Computed values

When one impact of a neutral 25 eV Ar atom on α-cristobalite SiO2(101) with 4.9 F per nm² (incident along the normal, aimed at a point 0.1 Å from the highest Si atom, on a line that passes 0.72 Å from F 1.3 Å above the top and 0.10 Å from Si 0.1 Å below the top, slab at 0 K, depths below the host's highest atom, negative above it) is calculated with r2SCAN molecular dynamics (remark: one trajectory, not a mean), the distance from the projectile to the nearest atom at 68.2 fs is 2.70 Å, the distance from the projectile to the nearest atom at 111.5 fs is 3.11 Å, the distance from the projectile to the nearest atom at 155.4 fs is 2.70 Å, the distance from the projectile to the nearest atom at 176.4 fs is 2.85 Å and the distance from the projectile to the nearest atom at 219.1 fs is 3.69 Å.
We ran r2SCAN+rVV10 on a freestanding ZrO2 membrane with (001) faces and 6 cation layers, derived from the polar oIII polymorph (Pca2_1) (polar axis [001], 1×2 slab with 2 OH⁻ added to the positively poled face and 2 H⁺ to the negatively poled face, 1 Zr replaced by Be and 1 O removed per 53 Å² cell, Be in the outermost cation layer of the negatively poled face) (remark: not checked against measurements) and found that its doping energy per Be atom, wurtzite BeO source and m-ZrO2 sink is 0.262 eV per Be.